## Sr3WO6 (space group C2/m)
r²SCAN results
field gradient Vzz (W): -3.14 ×10²¹ V/m²
field gradient's asymmetry (W): 0.65

## Rb₃Ac₂PaTe₆ (space group C2/m, monoclinic)
r2SCAN+rVV10 results
field gradient Vzz (Ac): 5.43 ×10²¹ V/m²
field gradient's asymmetry (Ac): 0.10

## SnGeF6 (space group C2/c)
r²SCAN results
field gradient Vzz (Sn): -10.0 ×10²¹ V/m²
field gradient's asymmetry (Sn): 0.12
field gradient Vzz (Ge): -6.90 ×10²¹ V/m²
field gradient's asymmetry (Ge): 0.76
quadrupole coupling size (Ge): 32.7 MHz
highest NQR line (Ge): 5.19 MHz

## CaMgCrO₄F (space group C2/c, monoclinic)
r2SCAN+U results
field gradient Vzz (Ca): 5.17 ×10²¹ V/m²
field gradient's asymmetry (Ca): 0.02
quadrupole coupling size (Ca): 5.10 MHz
highest NQR line (Ca): 1.09 MHz
field gradient Vzz (Mg): -1.33 ×10²¹ V/m²
field gradient's asymmetry (Mg): 0.22